First-principles data

We ran r²SCAN+rVV10 on stannite SnBeCu₂S₄ and found that its mass density is 4.39 g/cm^3, its decomposition energy (negative if stable) is 25 meV per atom and its cohesive energy Ec is 4.11 eV/atom.
When orthorhombic Ga₃Ir₂La₃ (Cmcm, no. 63) is calculated with r2SCAN, the mass density is 9.10 g/cm^3, the decomposition energy (negative if stable) is 35 meV per atom, the cohesive energy Ec is 5.12 eV/atom and the Fermi-level density of states is 0.72 per eV per atom.
When zirconium tin carbide MAX phase is calculated with r2SCAN, the mass density is 7.19 g/cm^3, the decomposition energy (negative if stable) is -17 meV per atom, the cohesive energy Ec is 6.43 eV/atom and the Fermi-level density of states is 0.39 per eV per atom. When it is measured, the density is 7.2 g/cm³ (theoretical density from lattice parameters).
When orthorhombic Ba₄Sb₄Se₁₁ (Pnnm, no. 58) is calculated with r²SCAN+rVV10, the mass density is 5.50 g/cm^3, the decomposition energy (negative if stable) is -4 meV per atom and the cohesive energy Ec is 3.85 eV/atom.
We ran r2SCAN on Na2Mo2O7 (P-1) and found that its mass density is 4.02 g/cm^3, its decomposition energy (negative if stable) is 23 meV per atom and its cohesive energy Ec is 5.21 eV/atom. Measurements on Na2Mo2O7 (orthorhombic, Cmce) find a density of 3.53 g/cm³.
We ran r²SCAN+rVV10 on rhombohedral Bi₃Ag (R-3m, no. 166) and found that its mass density is 10.45 g/cm^3, its decomposition energy (negative if stable) is 128 meV per atom, its cohesive energy Ec is 2.57 eV/atom and its Fermi-level density of states is 0.47 per eV per atom.
We ran r2SCAN on Ba2YNbO6 (Fm-3m) and found that its mass density is 6.06 g/cm^3, its decomposition energy (negative if stable) is -68 meV per atom and its cohesive energy Ec is 6.56 eV/atom. Experimentally, it has a density of 6.11 g/cm³.
When orthorhombic strontium iodide (Pbca, no. 61) is calculated with r2SCAN, the mass density is 4.43 g/cm^3, the decomposition energy (negative if stable) is 9 meV per atom and the cohesive energy Ec is 3.38 eV/atom. Measurements on SrI2 (Pbca) find a density of 4549 kg/m³ (298 K) and a cohesive energy of 225.5 kcal/mol, or 3.26 eV per atom (experimental atomization energy per formula unit).
We ran r2SCAN on EuIr4In2Ge4 (I-42m) and found that its mass density is 11.40 g/cm^3, its decomposition energy (negative if stable) is -43 meV per atom and its cohesive energy Ec is 5.20 eV/atom.
We ran r²SCAN+rVV10 on tetragonal zirconium oxysulfide and found that its mass density is 5.64 g/cm^3, its decomposition energy (negative if stable) is 8 meV per atom and its cohesive energy Ec is 6.81 eV/atom. Experimentally, ZrOS (cubic, P213) has a density of 4.87 g/cm³.
We ran r2SCAN on monoclinic V₂TaC (Cm, no. 8) and found that its mass density is 9.52 g/cm^3, its decomposition energy (negative if stable) is 183 meV per atom, its cohesive energy Ec is 6.54 eV/atom and its Fermi-level density of states is 0.62 per eV per atom.
When tetragonal SnMg₇Ag₁₆O₃₂ (I-4, no. 82) is calculated with r2SCAN, the mass density is 6.52 g/cm^3, the decomposition energy (negative if stable) is 102 meV per atom, the cohesive energy Ec is 3.54 eV/atom and the Fermi-level density of states is 0.23 per eV per atom.
When tetragonal CuK₅O₂S (P4/mmm, no. 123) is calculated with r²SCAN+rVV10, the mass density is 2.30 g/cm^3, the decomposition energy (negative if stable) is 4 meV per atom and the cohesive energy Ec is 3.18 eV/atom.
We ran r²SCAN+rVV10 on Heusler GaTaRu₂ and found that its mass density is 13.03 g/cm^3, its cohesive energy Ec is 6.81 eV/atom and its Fermi-level density of states is 0.017 per eV per atom.
When tetragonal Ga₂BeSiN₄ (I-4, no. 82) is calculated with r2SCAN, the mass density is 4.96 g/cm^3, the decomposition energy (negative if stable) is 28 meV per atom and the cohesive energy Ec is 5.16 eV/atom.
We ran r²SCAN+rVV10 on hexagonal GaLa₆Si₂ (P-62m, no. 189) and found that its mass density is 6.14 g/cm^3, its decomposition energy (negative if stable) is 8 meV per atom, its cohesive energy Ec is 4.80 eV/atom and its Fermi-level density of states is 0.71 per eV per atom.